clean Cu(111), ordered monolayer of the carboxylic acid C13H26O2 (R-COOH → RCOO* + ½ H2, R = dodecyl), grafting density 5.21 molecules/nm², 2 per simulation cell
functional: rev-vdW-DF2
remark: this kind of calculation missed its lab check; such tilts were far too large
mean chain tilt from the substrate normal: 25 degrees

amorphous In-Ga-Zn oxide (In:Ga:Zn = 2:1:2), In atom (bonded to 5 O; to 6 O without the defect; 2.39 Å from the defect) at an O vacancy holding one H (charge +1; as H on metal; the missing O was bonded to 3 In and 1 Zn; nearest metals Zn at 1.8 Å, In at 2.2 Å, In at 2.4 Å, In at 2.6 Å and In at 3.2 Å)
functional: r²SCAN
remark: such values missed their lab check, which had only other elements; a learned potential made the glass
¹¹⁵In C_Q: 285 MHz
quadrupolar asymmetry: 0.49

gas-phase dissociation AlMe2(NHMe) → AlMe2 + NHMe
functional: B2GP-PLYP-D3(BJ)//ωB97X-D3(BJ)
remark: not checked against measurements
bond dissociation energy at 0 K: 4.33 eV

amorphous 2:2:1 indium-gallium-zinc oxide, O atom (bonded to 2 In and 1 Ga; 3.41 Å from the defect) at interstitial H (charge -1; as a hydroxyl; nearest metals In at 2.6 Å, In at 2.8 Å, In at 2.9 Å, Ga at 3.0 Å and In at 3.1 Å)
functional: LAK on r2SCAN geometries
remark: such values missed their lab check; a learned potential made the glass; the structure isn't a minimum in HSE06; metals trap two of the electrons, and in HSE06 such forms are almost never as stable as charge +1; includes a lasting rearrangement of the glass
oxygen-17 quadrupolar coupling C_Q: 4.99 MHz

α-TeO₂ (space group P4₁2₁2, #92), zinc interstitial (Znᵢ)
functional: HSE06
remark: a lower state may be missing; the host's gap may be too narrow; this method missed its lab check
transition level (2+/0) above Ev: 2.57 eV
transition level (2+/0) below Ec: 1.64 eV

polar orthorhombic (Pca21) HfO2 with Sc on 6.25% of the cation sites and Nb on 6.25% of the cation sites, stress-free, one quasi-random Hf28Sc2Nb2O64 cell
functional: r2SCAN+rVV10
ECN of Sc: 6.6
average bond length of Sc: 2.153 angstrom
ECN of Hf: 6.8
average bond length of Hf: 2.129 angstrom
ECN of Nb: 6.6
average bond length of Nb: 2.044 angstrom

surface reaction CH₃NH₂_ads → CH₃NH_ads + H_ads on single-crystal Mo(321)
functional: optB88-vdW//rev-vdW-DF2
remark: not checked against measurements
reaction energy E_rxn, non-interacting separate adsorbates: -1.26 eV

isolated neutral Zn–Kr atom pair, lowest-energy state found, separate α and β spatial orbitals
functional: scalar-relativistic r2SCAN
spin-squared expectation value ⟨S²⟩ at 1.2 Å: 0.00
spin-squared expectation value ⟨S²⟩ at 1.3 Å: 0.00
spin-squared expectation value ⟨S²⟩ at 1.4 Å: 0.00
spin-squared expectation value ⟨S²⟩ at 1.5 Å: 0.00
spin-squared expectation value ⟨S²⟩ at 1.6 Å: 0.00
spin-squared expectation value ⟨S²⟩ at 1.8 Å: 0.00

zinc-blende Si₀.₅Ge₀.₅, silicon-site vacancy (V_Si), an ordered alloy, charge -3, spin 1/2, about C2v symmetry, nucleus: Ge with 3 Si at 2.43 to 2.47 Å, with the most spin, mean of 2 alike
functional: DD-PBE0 on HSE06 geometries
remark: the isotropic part lacks core polarization
isotropic ⁷³Ge hyperfine constant: -178 MHz
⁷³Ge anisotropic hf coupling A_aniso (A∥ = A_iso + 2A_aniso): -6.78 MHz

Si(111) covered by 1 ML H (one per top Si atom), etch step (*Si)GeCl3 + Cl(g) → *Si• + GeCl4(g) (Cl• breaking the last Ge-Si back bond, from the Ge side), 1.15 nm² surface cell
functional: r2SCAN+rVV10
remark: not checked against measurements; its electronic state is in doubt; without the halogen atom's spin-orbit coupling
reaction energy before product desorption, relative to the separated reactants: -1.27 eV

clean Ru(0001), Cl atom (bonded to 3 Ru of the surface; one of 2 alike) of the adsorbed product of the step TiCl3* → TiCl2* + Cl* (earlier: TiCl4 dissociates at its bond to Cl), θ = 0.99 nm⁻²
functional: RPBE ΔSCF on r2SCAN+rVV10 geometries
remark: its lab check passed, but had no case like this; the product may have lower forms
Cl 2p3/2 core-level binding energy (CLBE, Fermi-level reference, aligned to one measured peak): 198.92 eV

interstitial O₂ in an amorphous In–Ga–Zn oxide with atomic ratio In:Ga:Zn = 3:2:1, mean of sites neighboring voids, εF at the CBM, chemical potential set by O₂ gas
functional: r²SCAN
remark: a learned potential made the glass; not checked against measurements, and a related check on crystals missed; without dispersion
ΔEf (charge 0): 0.76 eV
ΔEf (charge -1): 0.38 eV
ΔEf (charge -2): 0.20 eV